First-principles data

[LAK ΔSCF on r2SCAN geometries] amorphous In-Zn oxide (In:Zn = 5:1), In atom (neighbours O at 2.07, 2.08, 2.35 and 2.41 Å; H at 1.81 Å; nearest metal In at 3.22 Å; 1.81 Å from the defect) at an O vacancy with one H 2.8 Å away (charge -1; as H on metal; the missing O was bonded to 2 In and 1 Zn; the metals nearest to the vacant site are In at 1.8 Å, Zn at 1.9 Å, In at 2.5 Å, Zn at 2.7 Å and In at 3.6 Å) (remark: not checked against measurements; a learned potential made the glass; it may ionize in a larger cell; metals trap two of the electrons, and in HSE06 such forms are almost never as stable as charge +1; without the cell's charged background, about 0.2 eV higher per unit of positive charge): core-electron binding energy shift ΔCEBE of In 3d from the In mean in the defect-free film = 0.05 eV
[r2SCAN+rVV10 on rev-vdW-DF2 geometries] clean rutile SnO2(110), ordered monolayer of the thiol C12H10S (R-SH → RS* + H*, R = biphenyl-4-yl, H* on a surface anion) (remark: this kind of calculation missed its lab check; sensitive to the slab's thickness): packing density with the lowest energy per molecule among 2.33, 3.11 and 4.66 = 2.33 molecules/nm²
[r2SCAN+rVV10 with HSE06 band edges] γ-InSe (R3m), interstitial Co (remark: a lower state may be missing; less sure for a partly filled d or f shell): (+1/0) CTL above the VBM = 0.87 eV, (+1/0) CTL below the CBM = 0.29 eV
[r2SCAN on HSE06 geometries] 4H-SiC (P63mc), P on C's site next to vanadium (V, which isn't a vacancy) on Si's site, 4H polytype, charge +1, spin 1/2, on the quasi-cubic site of C and the quasi-cubic site of Si, about Cs symmetry, nucleus: Si with 4 C at 1.86 to 1.93 Å, 2.69 Å from the atom with the most spin, mean of 2 alike (remark: the isotropic part lacks core polarization): isotropic hyperfine interaction with the ²⁹Si nucleus = -28.9 MHz, axial component b of the ²⁹Si hyperfine tensor (A∥ = a + 2b) = -1.30 MHz
[RPBE ΔSCF on r2SCAN+rVV10 geometries] clean Pd(111), O atom (bonded to C, and to Pd of the surface) of intact adsorbed HCOOH, surface concentration Γ = 0.95 nm⁻²: O 1s binding energy (referenced to the Fermi level, calibrated to one measured line) = 531.84 eV
[ωB97M-V/SMD//B3LYP-D4] aqueous H2O2 etch step on an oxidized Sn nitride surface (cluster Sn(OH)3-NHSn(OH)3, Sn-N bond broken, O-O bond kept), 3 added explicit waters, c(etchant) = 1 mol/L, via initial addition of the new group to the metal (remark: this method missed its lab check; the metal has fewer neighbors than in many solids, so may react far more easily than its film; the metal may hold too few waters; ωB97M-V's barriers on metals are below measured ones; forms with a further bridge, which can be much lower, were left out): Δ‡G at 25 °C (greatest increase from the reactants or any preceding local minimum) = 58.9 kJ/mol, log10 of the Eyring rate constant per bond (s⁻¹) at 25 °C and 1 M etchant = 2.5
[TASK] C-for-O substitution in the near-interface region of an a-Al2O3/bixbyite In2O3(001) stack, z = 0.4 Å into amorphous Al2O3, with z = 0 at interface 1 (remark: one site in one model; a metastable level in HSE06; the same calculation in HSE06 missed its lab check): -1/-2 ionization level above the VBM of bixbyite In2O3 = 1.68 eV
[HSE06 on r2SCAN geometries] amorphous phase of In-Ga-Zn-O with 3:2:1 cation stoichiometry, O atom (bonded to 1 Ga and 2 Zn; 2.79 Å from the defect) at an O vacancy (charge 0; the missing O was bonded to 2 In, 1 Ga and 1 Zn; nearest metals Ga at 1.5 Å, In at 2.1 Å, In at 2.6 Å, Zn at 2.9 Å and Zn at 3.0 Å) (remark: such values missed their lab check; a learned potential made the glass): nuclear quadrupole coupling constant C_Q of ¹⁷O = -3.23 MHz
[r2SCAN+rVV10] amorphous SiO2 with 4.1 OH per nm², band of the O-H stretch of weakly hydrogen-bonded OH bonded to Si (one mode per cell) at the reacting site after the step O-H* + O-Hf(NEtMe)3* → (O)2Hf(NEtMe)2* + HNEtMe (earlier: Hf(NEtMe)4 binds at O-H and loses NEtMe as HNEtMe), 1.5 nm² cell (remark: one small patch, and a learned potential made the glass; the product may have lower forms): mean length of the bonds involved in the stretch = 0.965 Å, longitudinal interatomic force constant (Cartesian IFC) of the bond = 48.3 eV/Å², H···O hydrogen-bond length = 2.51 Å
[r2SCAN on HSE06 geometries] ordered Hf0.5Zr0.5O2 (Pc), complex formed by a Ti atom occupying a Hf lattice site and a Ga atom occupying a Hf lattice site, polar orthorhombic phase, Hf and Zr in alternate (001) planes, charge 0, spin 1/2, about C1 symmetry, nucleus: Ga with 4 O at 1.90 to 1.97 Å, part of the defect, 2.81 Å from the atom with the most spin (remark: a lower, rearranged state exists; the isotropic part lacks core polarization; in a test radical the isotropic part was over 25% off the all-electron value): gallium-69 contact hyperfine constant = -9.74 MHz, anisotropic part (A∥ − a_iso)/2 of the ⁶⁹Ga hyperfine interaction = 0.35 MHz
[G0W0@ωB97X-D3(BJ)//ωB97X-D3(BJ)] gaseous As(vinyl)3, name: trivinylarsine (remark: not checked against measurements): vertical ionization energy from occupied level 13 (counted from the HOMO, degenerate levels as one) = 20.6 eV, vertical ionization energy from occupied level 14 (counted from the HOMO, degenerate levels as one) = 24.1 eV, vertical ionization energy from occupied level 15 (counted from the HOMO, degenerate levels as one) = 24.7 eV
[PBEsol on rescaled r2SCAN geometries] intermetallic Os2Al3 (I4/mmm), free-standing (110) nanofilm (thickness 1.76 nm), 8-monolayer film, J ∥ [1-10], 300 K (remark: not checked against measurements): ballistic conductance per unit width at E − EF = -0.2 eV = 14.1 G₀/nm, ballistic conductance per unit width at E − EF = -0.1 eV = 14.5 G₀/nm, ballistic conductance per unit width at E − EF = +0.1 eV = 9.43 G₀/nm, ballistic conductance per unit width at E − EF = +0.2 eV = 8.01 G₀/nm
[harmonic transition-state theory on RPBE//rev-vdW-DF2] dissociation of RuCl2(CO)3* into RuCl2(CO)2* and CO* on the Ru(0001) surface precovered with CO at 7.9 nm⁻², slab area 1.02 × 10⁻¹⁴ cm² per cell (remark: may be too fast, as any rise to the separated fragments isn't counted; the reactant is unbound in this method, so this means little): log10 k_fwd (s⁻¹) at 200 °C = 4.6, log10 k_fwd (s⁻¹) at 300 °C = 6.0, log10 k_fwd (s⁻¹) at 400 °C = 7.0
[optB88-vdW on rev-vdW-DF2 geometries] bare β-Ga2O3(010), ordered monolayer of the thiol C4H10S (R-SH → RS* + H*, R = butyl, H* on a surface anion) (remark: this kind of calculation missed its lab check): packing density with the lowest energy per molecule among 1.46, 2.91 and 4.37 = 1.46 molecules/nm²
[rev-vdW-DF2] Ir(C2H4)2(acac) adsorbed on Ir(211) precovered with 2.2 Si per nm², 1.82 nm² cell, acac: acetylacetonate (remark: an adsorbed state may be short-lived): iridium–oxygen bond length in the adsorbate = 2.26 Å, maximum C–O bond distance in the adsorbate = 1.35 Å
[rev-vdW-DF2] Mn2(C8H20O4Sb)4 sublimation to MnC16H40O8Sb2 vapor (per 1/2 mol of Mn2(C8H20O4Sb)4), molecular crystal, SG P-1, 1 f.u./primitive cell (remark: this method missed its lab check on differences between like compounds; this functional's sublimation energies depend on the pseudopotentials): energy of sublimation in the static-lattice approximation = 204.0 kJ/mol, ΔH_sub(298 K) estimated as ΔE_static − 2RT = 199.0 kJ/mol
[rev-vdW-DF2] rhenium cluster (n = 3) on a monolayer MoS2 support, before reaction with the surface (remark: the same calculation in r2SCAN+rVV10 missed its lab check; rests on an intact structure that is metastable against reacting with the surface): heaped or upright form energy, taken relative to the flat-lying form = -0.94 eV
[PBEsol on HSE06 geometries] m-zirconia, complex formed by a Ti atom occupying a Zr lattice site and a Hf atom occupying a Zr lattice site, charge -2, spin 1, about C1 symmetry, nucleus: O with 2 Zr at 2.11 to 2.20 Å, 1 Hf at 2.12 Å and 1 Ti at 2.31 Å, 2.31 Å from the atom with the most spin: ¹⁷O isotropic hyperfine coupling constant = 1.83 MHz, axial component of the ¹⁷O hyperfine tensor, (A∥ − A_iso)/2 = 0.53 MHz, ¹⁷O quadrupole coupling constant = -0.96 MHz, spin density integrated over the atom's Voronoi cell = 0.025 electrons
[r2SCAN+rVV10] glassy Hf2Si2O5N2, reaction Si-O + NH3 → Si-NH2 + H-O of one molecule with one Si-O bond, local environment of one typical 1.59 Å bond: 4 O around the attacked Si, 1 Si and 1 Hf around the departing O, with a 129° bond angle at the latter (remark: barely checked against measurements; a learned potential made the glass; probably about 0.2 eV too low, to judge by coupled cluster on molecules; the search is unsure in glasses with a metal; the highest of 2 saddles; a higher saddle may lie on the way): transition-state energy relative to the gas-phase molecule and pristine glass = 3.05 eV
[rev-vdW-DF2] adsorbed SiHI2 on the Ni-terminated δ-phase Ni2Si(100) slab (lattice parameters b < a < c) with a preadsorbed CO coverage of 5.7 nm⁻², slab area 1.05 × 10⁻¹⁴ cm² per cell (remark: this method missed its lab check on clean surfaces; the layer rearranges into a higher form than its reference, and a lower one may exist; an adsorbed state may be short-lived): shift in adsorption energy vs. the clean surface (positive if weaker) = 0.86 eV
[harmonic transition-state theory on r2SCAN+rVV10//rev-vdW-DF2] reaction Al(Me-amd)* → Al* + Me-amd* on Al/Cu-terminated η2-CuAl(001) (axes b < c < a), Me-amd: N,N'-dimethylacetamidinate (remark: the same calculation in rev-vdW-DF2 missed its lab check on barriers; the barrier may be far too high, as the path may not begin at the reactant's lowest pose; DFT didn't follow the whole path): log10 k_fwd (s⁻¹) at 200 °C = 7.4, log10 k_fwd (s⁻¹) at 300 °C = 8.6, log10 k_fwd (s⁻¹) at 400 °C = 9.4, log10(k_rev/s⁻¹) at 300 °C, per site at unit coverages = 4.2
[DFT-r2SCAN] added oxygen atom in amorphous Ti42Si8N50, in one cell, at the most stable site, with nearby atoms Si 1.64, Ti 2.10, Ti 2.21 Å away, without zero-point energy (remark: not checked against measurements; a most stable site has a host atom moved to another place, and a lower one may have been missed; a learned potential made the glass): solution energy E_sol at the lowest-energy site (per atom, referenced to triplet O2 gas) = -5.20 eV
[DD-r2SCAN] θ-Al2O3 (C2/m), Ga on Al's site next to N on O's site, in its lowest form at each charge (remark: not checked against measurements): min eig(Pij), elastic dipole tensor, q = -1, EF − E_VBM = 0 (positive for expansion) = 6.7 eV, second-largest principal value of the elastic dipole tensor Pij at q = -1 with the Fermi level at the valence band edge (positive sign for expansion) = 7.9 eV, largest principal value of the elastic dipole tensor in charge state -1 with the Fermi level at the VBM (positive for lattice expansion) = 9.0 eV
[HSE06-D3(BJ)//r2SCAN+rVV10] Si(100)-(2×1), with one H on each dimer atom, reaction Si-H* + Si(OEt)4 → Si-OEt* + SiH(OEt)3 (ligand's swap with surface hydrogen), 1.18 nm² cell (remark: not checked against measurements; a lower path may exist): E_act (adsorbed reactants → TS) = 1.39 eV, energy of the transition state with respect to the infinitely separated reactants = 0.68 eV, backward activation energy from the adsorbed product complex = 0.88 eV, largest energy rise from any state to any later state along the reaction coordinate, including product desorption = 1.39 eV
[r2SCAN+rVV10] bare GaN(10-10), band of the Mo-O stretch of O bonded to Ga and Mo (one mode per cell) at the reacting site after the step MoO2Cl2 → MoO2Cl* + Cl*, computational cell 1.0 nm² in area (remark: not checked against measurements; the product may have lower forms): absolute IR intensity A per cell (E-field perpendicular to the surface) = 2.0 km/mol
[r2SCAN with a full core hole] a-GaZnO (Ga:Zn = 2:1), O atom (neighbours Ga at 1.82 Å (which has 4 O), Ga at 1.91 Å (4 O), Ga at 1.92 Å (4 O); 1.72 Å from the defect) at an O vacancy (charge +2; the missing O was bonded to 2 Ga and 1 Zn; nearest metals Ga at 1.8 Å, Zn at 2.3 Å, Ga at 2.4 Å, Ga at 3.1 Å and Ga at 3.1 Å) (remark: such values missed their lab check; a learned potential made the glass): chemical shift of the O K absorption edge onset vs. the same atom with the defect absent = 0.33 eV, change in oxygen K-edge X-ray absorption centroid energy from that of the same atom without the defect = 0.07 eV
[r2SCAN+rVV10] Si_B next to an adsorbed H atom in freestanding single-layer h-BN (remark: the carrier is lower when delocalised; such values missed their lab check): (+1/0) CTL above the VBM = -1.68 eV, charge-state transition energy E(+1/0) on the absolute vacuum scale = -7.72 eV
[RPBE//r2SCAN+rVV10] initially clean ZrN(100) after adsorption of 4.8 Br atoms per nm², removal of one surface atom as ZrBr4(g), periodic surface cell, 0.84 nm² in area (remark: not checked against measurements; an upper bound): minimum removal energy over the sites sampled, any ligands coming from the surface = 4.26 eV
[r2SCAN ΔSCF] diamond (carbon), complex formed by substitutional Mg and substitutional As, charge +1, atom: As with 6 C at 1.86 to 2.32 Å and 1 Mg at 2.21 Å, part of the defect (remark: such values missed their lab check; one k-point can split like atoms by about 0.3 eV): ΔEB(As 3d) relative to As_C (q = +1) = -0.89 eV, initial-state component of the As 3d XPS chemical shift, referenced to arsenic substituting for carbon in the +1 charge state = -0.43 eV, final-state contribution to the As 3d core-level shift relative to As on the C site in charge state +1 = -0.46 eV
[harmonic transition-state theory on r2SCAN+rVV10//rev-vdW-DF2] reaction Rh(hfac)(CO)2* → Rh(CO)2* + hfac* on Rh(211) precovered with 4.5 Si per nm², 1.78 nm² cell, hfac: hexafluoroacetylacetonate (remark: the same calculation in rev-vdW-DF2 missed its lab check on clean surfaces' barriers; DFT didn't follow the whole path; the slab's lower magnetic state isn't used; may be too fast, as any rise to the separated fragments isn't counted): log10 k_fwd (s⁻¹) at 200 °C = 7.3, log10 k_fwd (s⁻¹) at 300 °C = 8.2, log10 k_fwd (s⁻¹) at 400 °C = 8.9, log10 of the reaction probability per incident gas molecule at 300 °C = 0.0
[r2SCAN with semicore states] amorphous In-Zn oxide (In:Zn = 1:1), O atom (bonded to 2 In and 2 Zn at 2.01 to 2.36 Å), defect-free, quenched sample 5 (remark: such values missed their lab check; a learned potential made the glass): nuclear quadrupole coupling constant C_Q of ¹⁷O = 2.08 MHz
[DFT-HSE06] Si vacancy defect near the (001) Si/Al2O3 interface, 3.0 Å into the Si from interface 2, the lower (001) face of Si against Al2O3, at a site bonded to 4 Si (remark: one site in one model; includes a wider rearrangement of the stack; not converged with the cell's size; this method missed its lab check): effective correlation energy U_eff at charge state -2 = 0.53 eV